Calculated properties

Pa14Ni8Cu42Al (P-6) by r2SCAN => min. plasma freq. over all directions 0.87 eV, intraband plasma frequency maximised over crystal directions 1.00 eV, plasma frequency along the a axis 0.87 eV, plasma energy along the b direction 0.87 eV, intraband plasma frequency for c-axis polarisation 1.00 eV, √⟨v_F²⟩ 0.91 10⁵ m/s
Li$_3$Cu$_2$P$_2$ (R$\bar{3}$m) by PBEsol => square-wire resistivity ρ (w = 8 nm, T = 300 K) 37.1 μΩ cm